First-principles data

Calculations on the K$_{Si}$ defect in Si$_{2}$CN$_{4}$ (Aea2, orthorhombic) with r2SCAN meta-GGA yield a minimum K–N interatomic distance in charge state +3 of 2.68 angstrom, an off-centre displacement of the K atom at charge +3 of 3.93 angstrom, a minimum K–N interatomic distance in charge state +1 of 2.72 angstrom, an off-centre displacement of the K atom at charge +1 of 2.65 angstrom, a minimum K–N interatomic distance in charge state -1 of 2.56 angstrom and an off-centre displacement of the K atom at charge -1 of 1.67 angstrom.